First-principles data

compound & space group & theory & result & measured \\
\hline
orthorhombic CaCo$_{2}$O$_{4}$ & Cmcm & r2SCAN meta-GGA & density 5.548 g/cm³; mean distance to the nearest neighbour 1.962 Å; lattice constant a 2.923 Å; lattice constant b 9.433 Å; lattice constant c 9.634 Å; shortest distance from Co to another atom 1.888 Å & - \\
hexagonal Cl$_{3}$CrCs & P6$_{3}$/mmc & GGA-PBEsol & density 3.650 g/cm³; mean distance to the nearest neighbour 2.685 Å; lattice constant a 7.124 Å; lattice constant c 6.030 Å; mean distance from the Cr site to its 6 nearest neighbours 2.465 Å & a = 7.249, c = 6.228 Å (hexagonal, CsNiCl3 type) \\
B4N3P & P3m1 & GGA-PBEsol & density 3.382 g/cm³; mean distance to the nearest neighbour 1.607 Å; lattice constant a 2.688 Å; lattice constant c 9.117 Å; mean distance from the B site to its first shell of neighbours 1.618 Å & - \\
CuPt-type AsGa$_{2}$Sb & - & GGA-PBE & density 5.195 g/cm³; mean distance to the nearest neighbour 2.542 Å; lattice constant a 4.235 Å; lattice constant c 20.75 Å; mean distance from the Ga site to its 4 nearest neighbours 2.595 Å & - \\